the protolytic elimination of CH4 from SiH(CH3)3 + HCOOH to form SiH(CH3)2(OCHO) in the gas phase was studied in transition-state theory with Eckart tunneling on PBE0-D3(BJ)//ωB97X-D3(BJ) (remark: the same calculation in ωB97M-V missed its lab check on rates), where its log10 of the rate constant in cm³ molecule⁻¹ s⁻¹ (100 °C, high-pressure limit) equals -35.6, its log10 of the rate constant in cm³ molecule⁻¹ s⁻¹ (200 °C, high-pressure limit) equals -31.3, its log10 of the rate constant in cm³ molecule⁻¹ s⁻¹ (300 °C, high-pressure limit) equals -28.4 and its log10 of the rate constant in cm³ molecule⁻¹ s⁻¹ (400 °C, high-pressure limit) equals -26.3.
Within ωB97M-V//ωB97X-D3(BJ), NbF5 + (CH3)3CNH2 → Nb((CH3)3CNH)F4 + HF (protonolysis, gas phase) (remark: this method missed its lab check on transition metals' reaction enthalpies) is found to have a reaction enthalpy at 298 K of 46.2 kJ/mol, a Gibbs energy of reaction at 100 °C and 1 bar of 53.8 kJ/mol, a Gibbs energy of reaction at 200 °C and 1 bar of 56.2 kJ/mol, a Gibbs energy of reaction at 300 °C and 1 bar of 58.6 kJ/mol and a Gibbs energy of reaction at 400 °C and 1 bar of 60.9 kJ/mol.